formula & space group & case & functional & remark & surface energy σ [J/m2] \\
\hline
ScZr5Zn4(110) slab & P4/mmm, #123 & 6.9 Å slab & PBEsol & - & 1.70 \\
B4CO4(110) slab & I-4, #82 & 4.0 Å slab & PBEsol & - & 0.64 \\
RuCoGaGe & F-43m & (110) surface, 10.4 Å film & AM05 & doubtful: it includes the strain energy of another functional's geometry & 1.42 \\
SrNi2F6(11-20) slab & P-31m, #162 & 10.4 Å slab & HSE06 & - & 0.63 \\
Sr3Au2Sn(110) slab & P4/mmm, #123 & 10.7 Å slab & PET-OMat-S (machine-learned potential) & - & 0.38 \\
BaPd2SnSb(100) slab & P4/nmm, #129 & 7.0 Å slab & HISS & doubtful: it includes the strain energy of another functional's geometry & 0.79 \\
Hf2IrPd(001) slab & Cmcm, #63 & 8.6 Å slab & PET-OMat-S (machine-learned potential) & - & 1.62 \\
Sc4CoNi3(110) slab & P4/mmm, #123 & 11.0 Å slab & r2SCAN & doubtful & 1.60 \\
CaIrNiP2(100) slab & I-4m2, #119 & 7.9 Å slab & r2SCAN+rVV10 & - & 1.27 \\
AuSn(010) slab & Pnma, #62 & 10.7 Å slab & PET-OMat-S (machine-learned potential) & - & 0.48 \\
Sc4Bi2O(100) slab & I4/mmm, #139 & 6.4 Å slab & PBEsol & - & 1.07 \\
HfRhNiSn & F-43m & (110) surface, 6.7 Å film & r2SCAN+rVV10 & - & 1.74 \\
Mg4Ag5Sn & P4/mmm & (110) surface, 4.8 Å film & PET-MAD-S 1.6 (machine-learned potential) & - & 0.77 \\
BaSrPdGa(11-20) slab & R3m, #160 & 4.4 Å slab & PBEsol & - & 0.58 \\
YMnAu4(110) slab & P4/mmm, #123 & 10.0 Å slab & PBEsol & - & 1.02 \\
BaScAuS3(110) slab & Cmcm, #63 & 11.3 Å slab & HSE06 & doubtful: it includes the strain energy of another functional's geometry & 0.38 \\